orthorhombic TiSO5 (Pnma, no. 62) / r²SCAN (remark: doubtful) / hole mass (harmonic mean over directions): 1.629 m_e
defect chalcopyrite mercury gallium selenide, +1% biaxial strain in the (001) plane / r²SCAN / hole mass (harmonic mean over directions): 0.301 m_e / energy relative to the unstrained cell: 0.598 meV/atom / mean in-plane stress, positive in tension: 0.412 GPa
orthorhombic LaBiAl2O6 (Imm2, no. 44) / LDA (remark: doubtful) / hole mass (harmonic mean over directions): 1.563 m_e
monoclinic Sn2GeSi3N8 (Pm, no. 6) / PBE (remark: doubtful) / hole mass (harmonic mean over directions): 1.946 m_e
15R-silicon carbide, +0.75% biaxial strain in the (0001) plane / BLYP / hole mass (harmonic mean over directions): 0.645 m_e [experiment: unstrained SiC (4H, P63mc): hole mass 1 m_e (300 K)]
m-hafnia / WC (remark: doubtful) / hole mass (harmonic mean over directions): 2.552 m_e
tetragonal SnSiO4 (P-42_1m, no. 113) / PBEsol / hole mass (harmonic mean over directions): 1.490 m_e / shear modulus (Hill average): 129.1 GPa / Young's modulus (Hill average): 326.1 GPa / elastic constant C11: 299.2 GPa / elastic constant C12: 168.7 GPa
tetragonal Ba2SrSn3O9 (P4/mmm, no. 123) / r²SCAN (remark: doubtful) / hole mass (harmonic mean over directions): 1.201 m_e
rhombohedral yttrium oxyfluoride, +1.2% biaxial strain in the (0001) plane / PBEsol / hole mass (harmonic mean over directions): 2.525 m_e / energy relative to the unstrained cell: 1.911 meV/atom / mean in-plane stress, positive in tension: 2.891 GPa
rhombohedral In2AlBZrO6 (R3m, no. 160) / PBEsol (remark: doubtful: it relaxed to a cell whose proportions differ from the given one's by over 8%) / hole mass (harmonic mean over directions): 0.555 m_e
rhombohedral InAl2GaS6 (R3, no. 146), +3.6% biaxial strain in the (11-20) plane, other dimensions held / LDA / hole mass (harmonic mean over directions): 0.617 m_e / energy relative to the unstrained cell: 29.27 meV/atom / mean in-plane stress, positive in tension: 6.845 GPa
Cs2CdSnBr5Cl (Amm2), on the lattice of Cs2PbSnBr5Cl / PBE+D3 / hole mass (harmonic mean over directions): 0.293 m_e